Crystal	Space group	System	Theory	Result	experimental value
SiO2	P6222	+1.5% biaxial strain in the (0001) plane	GW (G₀W₀@PBE)	calculated E_g 8.6 eV	unstrained SiO2 (quartz, P3121): band gap = 9.0 eV (approximate)
AlB₂As₃	P-6m2, hexagonal	at 8 GPa	DFT (LDA)	atomic volume 15 Å^3/atom	-